Calculated properties

compound; space group; case; theory; remark; result; lab value
Dy15Mg2I15Cl32; P1; -; HSE06; 4f levels left out; calculated band gap with SOC 2.82 eV; -
Cs7In8Sb8As3Te; P2_1; -; r²SCAN+rVV10; -; formation enthalpy -0.54 eV atom⁻¹; -
ruthenium niobium germanide Ru2NbGe; I4/mmm; -; r²SCAN-L; -; cell volume per atom 14.9 Å3/atom; -
Rh2AlSn intermetallic; P4/mmm; (001) surface; r2SCAN; -; E_surf 0.70 J m⁻²; -
CoPt intermetallic; C2/m; -; r2SCAN; -; "modulus of rigidity 90 GPa; modulus of elasticity in tension 239 GPa"; CoPt (phase not stated): Young's modulus = 196.13 GPa (tempered after quenching, partly ordered)
FePd7; I4/mmm; -; r2SCAN; -; "maximum on-site magnetic moment 3.58 μB; net magnetization 0.57 T; absolute spin polarisation at the Fermi level 59 %; min(E_non-FM) − EFM 47 meV per magnetic atom"; -
BaLaSiN3; Cmce; -; r2SCAN; -; "volumetric mass density 6.04 g/cm³; formation energy with respect to competing phases -28 meV per atom; cohesive energy (E_coh) 5.62 eV atom⁻¹"; -
Sn4TeBr6; R3; -; r²SCAN+rVV10; -; "volumetric mass density 4.67 g/cm³; formation energy with respect to competing phases 87 meV per atom; cohesive energy (E_coh) 2.92 eV atom⁻¹"; -
α-quartz-type GaAsO4; P3_121; -; r²SCAN+rVV10; -; "volumetric mass density 4.34 g/cm³; formation energy with respect to competing phases 9 meV per atom; cohesive energy (E_coh) 4.60 eV atom⁻¹"; density = 4.2 g/cm³ (hexagonal, calculated from X-ray cell)
cesium cadmium sulfide Cs2Cd6S7; P-42_1m; -; r²SCAN+rVV10; -; cell volume per atom 26.8 Å3/atom; -
gadolinium manganese oxide Gd2Mn2O7; Fd-3m; -; r2SCAN; -; "modulus of rigidity 115 GPa; modulus of elasticity in tension 290 GPa"; -
Ir2AgP2Cl; I4/mmm; -; r2SCAN; -; "modulus of rigidity 35 GPa; modulus of elasticity in tension 93 GPa"; -